Calculated properties

compound & symmetry & system & method & result \\
\hline
Al5As2P3 & R3m & +1.5% biaxial strain in the (0001) plane, other dimensions held & PET-MAD-S 1.6+D3(BJ) (machine-learned potential) & strain energy 5.538 meV per atom; average in-plane stress (σxx + σyy)/2 (tensile > 0) 2.708 GPa \\
Cd2SeTe & P-4m2 & -0.75% uniaxial strain along [001] & DFT (r2SCAN) & strain energy 0.154 meV per atom; uniaxial stress σ (positive in tension) -0.171 GPa \\
Fr2AsOCl4F & I4mm & -1.6% uniaxial strain along [001] & DFT (PBEsol) & strain energy 0.402 meV per atom; uniaxial stress σ (positive in tension) -0.295 GPa \\
Fr2RbH3 & I4/mmm & -1% biaxial strain in the (100) plane & revTPSS & strain energy 0.524 meV per atom; average in-plane stress (σxx + σyy)/2 (tensile > 0) -0.227 GPa \\